First-principles data

Task: estimate the r2SCAN shifted to the HSE06 gap+SOC result for β-Pb3(PO4)2 (space group R-3m).
Answer: onset of direct absorption at 1 per μm 4.31 eV, computed onset above band gap 0.19 eV, onset of direct absorption at 10 per μm 5.02 eV, direct absorption at 589 nm 0.00 per μm and efficiency of an ideal solar cell 0.5 μm thick by direct absorption 0.0 %

Q: What does r2SCAN shifted to the HSE06 gap give for rhombohedral Cd₂BiSbO₆ (space group R3)?
A: The onset of direct absorption at 1 per μm is 3.62 eV, the computed onset above band gap is 0.38 eV, the onset of direct absorption at 10 per μm is 3.92 eV, the direct absorption at 589 nm is 0.00 per μm and the efficiency of an ideal solar cell 0.5 μm thick by direct absorption is 0.7 %.

Task: estimate the r2SCAN+rVV10 shifted to the HSE06 gap result for triclinic C₁₀H₁₆BrN₂S₄Sb (space group P1̄).
Answer: onset of direct absorption at 1 per μm 3.62 eV, computed onset above band gap 0.08 eV, onset of direct absorption at 10 per μm 3.96 eV, direct absorption at 589 nm 0.00 per μm and efficiency of an ideal solar cell 0.5 μm thick by direct absorption 0.8 %

Q: What does r2SCAN+rVV10 shifted to the HSE06 gap give for monoclinic C₄O₂SCl₄ (space group C2/c)?
A: The onset of direct absorption at 1 per μm is 3.11 eV, the computed onset above band gap is 0.07 eV, the onset of direct absorption at 10 per μm is 3.31 eV, the direct absorption at 589 nm is 0.00 per μm and the efficiency of an ideal solar cell 0.5 μm thick by direct absorption is 3.1 %.

Task: estimate the r2SCAN shifted to the HSE06 gap result for monoclinic ZnNa₃B₅O₁₀ (space group P2₁/c).
Answer: onset of direct absorption at 1 per μm 6.52 eV, computed onset above band gap 0.26 eV, onset of direct absorption at 10 per μm 8.13 eV, direct absorption at 589 nm 0.00 per μm and efficiency of an ideal solar cell 0.5 μm thick by direct absorption 0.0 %

Q: What does r2SCAN shifted to the HSE06 gap give for orthorhombic RaOHCl (space group Pnma)?
A: The onset of direct absorption at 1 per μm is 6.21 eV, the computed onset above band gap is 0.04 eV, the onset of direct absorption at 10 per μm is 7.27 eV, the direct absorption at 589 nm is 0.00 per μm and the efficiency of an ideal solar cell 0.5 μm thick by direct absorption is 0.0 %.

Q: What does r2SCAN+rVV10 shifted to the HSE06 gap give for triclinic C₇H₁₇Cl₃NOTa (space group P1̄)?
A: The onset of direct absorption at 1 per μm is 4.28 eV, the computed onset above band gap is 0.04 eV, the onset of direct absorption at 10 per μm is 4.59 eV, the direct absorption at 589 nm is 0.00 per μm and the efficiency of an ideal solar cell 0.5 μm thick by direct absorption is 0.0 %.

Task: estimate the r2SCAN+rVV10 shifted to the HSE06 gap result for C18H28CoN14O2S2 (space group P-1).
Answer: onset of direct absorption at 1 per μm 4.95 eV, computed onset above band gap 1.05 eV, onset of direct absorption at 10 per μm 5.02 eV, direct absorption at 589 nm 0.00 per μm and efficiency of an ideal solar cell 0.5 μm thick by direct absorption 0.0 %

Task: estimate the r2SCAN+U shifted to the HSE06 gap result for orthorhombic MoCdTlF₇ (space group Cmcm).
Answer: onset of direct absorption at 1 per μm 5.31 eV, computed onset above band gap 1.57 eV, onset of direct absorption at 10 per μm 6.10 eV, direct absorption at 589 nm 0.00 per μm and efficiency of an ideal solar cell 0.5 μm thick by direct absorption 0.0 %

Q: What does r2SCAN+rVV10 shifted to the HSE06 gap give for Rb3Ac2ScS6 (space group C2/m)?
A: The onset of direct absorption at 1 per μm is 3.61 eV, the computed onset above band gap is 0.21 eV, the onset of direct absorption at 10 per μm is 3.80 eV, the direct absorption at 589 nm is 0.00 per μm and the efficiency of an ideal solar cell 0.5 μm thick by direct absorption is 0.8 %.

Task: estimate the r2SCAN+rVV10 shifted to the HSE06 gap result for monoclinic C₈H₂Cl₂O₄Zn (space group P2₁/c).
Answer: onset of direct absorption at 1 per μm 4.11 eV, computed onset above band gap 0.12 eV, onset of direct absorption at 10 per μm 4.32 eV, direct absorption at 589 nm 0.00 per μm and efficiency of an ideal solar cell 0.5 μm thick by direct absorption 0.0 %

Task: estimate the r2SCAN shifted to the HSE06 gap result for rhombohedral zinc fluorotitanate (space group R3̄).
Answer: onset of direct absorption at 1 per μm 6.58 eV, computed onset above band gap 0.03 eV, onset of direct absorption at 10 per μm 6.62 eV, direct absorption at 589 nm 0.00 per μm and efficiency of an ideal solar cell 0.5 μm thick by direct absorption 0.0 %

Task: estimate the r2SCAN shifted to the HSE06 gap result for orthorhombic Sr₃P₃O₁₀Cl (space group Pnma).
Answer: onset of direct absorption at 1 per μm 7.37 eV, computed onset above band gap 0.33 eV, onset of direct absorption at 10 per μm 8.70 eV, direct absorption at 589 nm 0.00 per μm and efficiency of an ideal solar cell 0.5 μm thick by direct absorption 0.0 %

Q: What does r2SCAN shifted to the HSE06 gap give for trigonal LaYO₂CN₂ (space group P3m1)?
A: The onset of direct absorption at 1 per μm is 5.35 eV, the computed onset above band gap is 0.23 eV, the onset of direct absorption at 10 per μm is 5.63 eV, the direct absorption at 589 nm is 0.00 per μm and the efficiency of an ideal solar cell 0.5 μm thick by direct absorption is 0.0 %.

Q: What does r2SCAN+rVV10 shifted to the HSE06 gap give for CaMgAsBr (space group R-3m)?
A: The onset of direct absorption at 1 per μm is 3.44 eV, the computed onset above band gap is 0.84 eV, the onset of direct absorption at 10 per μm is 3.86 eV, the direct absorption at 589 nm is 0.00 per μm and the efficiency of an ideal solar cell 0.5 μm thick by direct absorption is 1.1 %.

Q: What does r2SCAN+rVV10 shifted to the HSE06 gap give for orthorhombic C₅H₇ClN₂NiO₄ (space group Pna2₁)?
A: The onset of direct absorption at 1 per μm is 3.59 eV, the computed onset above band gap is 0.19 eV, the onset of direct absorption at 10 per μm is 4.19 eV, the direct absorption at 589 nm is 0.00 per μm and the efficiency of an ideal solar cell 0.5 μm thick by direct absorption is 0.8 %.

Task: estimate the r2SCAN shifted to the HSE06 gap result for Sr3P3N7 (space group P2/c).
Answer: onset of direct absorption at 1 per μm 4.68 eV, computed onset above band gap 0.14 eV, onset of direct absorption at 10 per μm 5.51 eV, direct absorption at 589 nm 0.00 per μm and efficiency of an ideal solar cell 0.5 μm thick by direct absorption 0.0 %

Q: What does r2SCAN shifted to the HSE06 gap give for trigonal PdNa₂F₆ (space group P321)?
A: The onset of direct absorption at 1 per μm is 4.69 eV, the computed onset above band gap is 0.08 eV, the onset of direct absorption at 10 per μm is 4.91 eV, the direct absorption at 589 nm is 0.00 per μm and the efficiency of an ideal solar cell 0.5 μm thick by direct absorption is 0.0 %.

Task: estimate the r2SCAN+U shifted to the HSE06 gap result for tetragonal AlFeMgO₄ (space group P4₁22).
Answer: onset of direct absorption at 1 per μm 3.69 eV, computed onset above band gap 0.25 eV, onset of direct absorption at 10 per μm 4.64 eV, direct absorption at 589 nm 0.00 per μm and efficiency of an ideal solar cell 0.5 μm thick by direct absorption 0.5 %

Task: estimate the r2SCAN+rVV10 shifted to the HSE06 gap result for C17H15BrN2O2 (space group P-1).
Answer: onset of direct absorption at 1 per μm 3.76 eV, computed onset above band gap 0.00 eV, onset of direct absorption at 10 per μm 3.89 eV, direct absorption at 589 nm 0.00 per μm and efficiency of an ideal solar cell 0.5 μm thick by direct absorption 0.4 %

Q: What does r2SCAN+U shifted to the HSE06 gap give for Ca3Fe2Zr2SiO12 (space group I41/acd)?
A: The onset of direct absorption at 1 per μm is 4.39 eV, the computed onset above band gap is 0.04 eV, the onset of direct absorption at 10 per μm is 4.79 eV, the direct absorption at 589 nm is 0.00 per μm and the efficiency of an ideal solar cell 0.5 μm thick by direct absorption is 0.0 %.

Task: estimate the r2SCAN+rVV10 shifted to the HSE06 gap result for triclinic C₂₂H₂₃ClN₂O₃ (space group P1).
Answer: onset of direct absorption at 1 per μm 4.17 eV, computed onset above band gap 0.05 eV, onset of direct absorption at 10 per μm 5.13 eV, direct absorption at 589 nm 0.00 per μm and efficiency of an ideal solar cell 0.5 μm thick by direct absorption 0.0 %

Q: What does r2SCAN shifted to the HSE06 gap give for LiB(OH)4 (space group Pbca)?
A: The onset of direct absorption at 1 per μm is 8.16 eV, the computed onset above band gap is 0.60 eV, the onset of direct absorption at 10 per μm is 8.59 eV, the direct absorption at 589 nm is 0.00 per μm and the efficiency of an ideal solar cell 0.5 μm thick by direct absorption is 0.0 %.

Task: estimate the r2SCAN shifted to the HSE06 gap result for ferroelectric KDP (monobasic potassium phosphate).
Answer: onset of direct absorption at 1 per μm 7.94 eV, computed onset above band gap 0.53 eV, onset of direct absorption at 10 per μm 9.11 eV, direct absorption at 589 nm 0.00 per μm and efficiency of an ideal solar cell 0.5 μm thick by direct absorption 0.0 %